Computed values

When a (011̄5)-oriented surface of TiNb₂C₂ (space group R3̄m) is calculated with r2SCAN meta-GGA, the work function is 4.27 eV.

When LiFeAlH₆ (space group R3) is calculated with HSE06 hybrid DFT, the theoretical least direct gap is 3.24 eV.

We ran AFQMC on the volume (with the RPA's size correction) on MgAl2SiN4 (space group Pc) and found that its volume by AFQMC is 10.59 Å³ per atom, its correction by AFQMC to the volume is 1.0 % and its bulk modulus by AFQMC is 197.1 GPa.

We ran diffusion Monte Carlo on cohesion (with LDA's fixed nodes) on Rb₂NaScF₆ (space group Fm3̄m) and found that its cohesive energy by diffusion Monte Carlo is 4.793 eV per atom.

When Zn₂BeO₃ (space group Imm2) is calculated with HSE06 hybrid DFT, the magnetic moment is 0.00 μB/atom.

When Sr₂TeF₂ (space group I4/mmm) is calculated with an optimally tuned hybrid (PBE-based, with a spin-orbit correction), the theoretical excess of the least direct gap over the band gap, by the optimally tuned hybrid is 0.14 eV.

When ZnAlON (space group Pmc2₁) is calculated with AFQMC on the volume (with the RPA's size correction), the bulk modulus by AFQMC is 173.6 GPa, the volume by AFQMC is 11.12 Å³ per atom and the correction by AFQMC to the volume is 0.9 %.

We ran HSE06 with spin-orbit coupling on CuCdGaS₃ (space group C222₁) and found that its theoretical band gap is 1.92 eV.

We ran r2SCAN meta-GGA on Ba₂NbO₄ (space group I4/mmm) and found that its largest atomic moment is 0.25 μB, its magnetisation is 0.00 T, its size of the spin polarisation at Fermi level is 0.00 % and its lead of parallel spins over the best other order is -10 meV per magnetic atom.

We ran r2SCAN meta-GGA on Mn₃Co₄Ge₆ (space group Cmm2) and found that its formation energy is -0.08 eV/atom.

When Sr3Fe3TaSi2O14 (space group P321) is calculated with r2SCAN+U, the density is 4.79 g/cm³ and the energy above competing phases is 10 meV/atom.

We ran r2SCAN meta-GGA on a (110)-oriented surface of Ca₂GeSiN₄ (space group I4̄2m) and found that its ionization potential is 1.75 eV.

We ran r2SCAN+U on ilmenite-type MnSnO₃ and found that its largest atomic moment is 4.21 μB, its magnetisation is 0.00 T and its lead of parallel spins over the best other order is -13 meV per magnetic atom.

In the lab, ZrO2 (P21/c) shows a shear modulus of 96 GPa (monoclinic, polycrystal, 298 K) and a Young's modulus of 241 GPa (monoclinic). When monoclinic ZrO2 (space group P21/c) is calculated with r2SCAN meta-GGA, the shear modulus is 92 GPa and the Young's modulus is 236 GPa.

We ran rev-vdW-DF2 on tetradymite (Bi2Te2S) (space group R-3m) and found that its magnetic moment is 0.00 μB/atom.

We ran r2SCAN meta-GGA on a (331)-oriented surface of ReCo₂ (space group Fd3̄m) and found that its surface energy is 3.12 J/m2.

We ran r2SCAN meta-GGA on Nb5CuSn3 (space group P63/mcm) and found that its density is 8.90 g/cm³, its energy above competing phases is 3 meV/atom, its cohesive energy is 5.27 eV/atom and its states at Fermi level is 0.50 per eV per atom.

When Sc₂(CN₂)₃ (space group R3̄c) is calculated with r2SCAN meta-GGA, the formation energy is -0.86 eV/atom.

We ran r2SCAN meta-GGA on FeZn6 (space group Fm-3m) and found that its volume is 14.5 Å³/atom.

We ran r2SCAN+rVV10 on RbBaAg₂Te₄ (space group I4mm) and found that its volume is 31.7 Å³/atom.

When the (101) surface of Sc2Ti3Si4 (space group Pnma) is calculated with r2SCAN meta-GGA, the work function is 3.86 eV.

We ran RPBE on Zr4Ir (space group I4/m) (compare: mixture) and found that its volume in RPBE is 21.31 Å³ per atom and its formation energy in RPBE is -0.374 eV per atom.

When a (112̄2)-oriented surface of Ta₂Ni₃Ga (space group P6₃/mmc) is calculated with r2SCAN meta-GGA, the surface energy is 2.47 J/m2.

We ran HSE06 hybrid DFT on (SOF₃)(AsF₆) (space group Pnma) and found that its theoretical band gap is 7.33 eV.

When Cs₂MoS₄ (space group Pnma) (wavelength: 405) is calculated with HSE06 with independent particles, the electronic permittivity by independent particles on HSE06's bands is 4.89.

We ran DFT (r2SCAN) on MgMo2O4 (space group Fd-3m) (start: r²SCAN) and found that its band gap of the r2SCAN run from which G0W0 starts is 1.52 eV.

When a (101̄0)-oriented surface of Y₃CuSiS₇ (space group P6₃) is calculated with r2SCAN meta-GGA, the surface energy is 0.67 J/m2.

We ran G0W0 with the Bethe-Salpeter equation (from r2SCAN) on La₃AlO₆ (space group Cmc2₁) and found that its energy of the lowest direct exciton by G0W0 and the Bethe-Salpeter equation is 6.33 eV and its theoretical binding energy of the exciton that the optical gap counts is 0.67 eV.

We ran r2SCAN meta-GGA on Sr₂Al₂O₅ (space group Ima2) and found that its magnetic moment is 0.00 μB/atom.

When Ni2PtAl3 (space group P4/mmm) is calculated with r2SCAN meta-GGA, the volume is 12.6 Å³/atom.

When a (101̄)-oriented surface of MoMnAs₂ (space group P2₁/m) is calculated with r2SCAN meta-GGA, the work function is 4.79 eV.

When the (100) surface of CrReOF5·4H2O (space group P21) is calculated with r2SCAN+U+rVV10, the surface energy is 0.64 J/m2.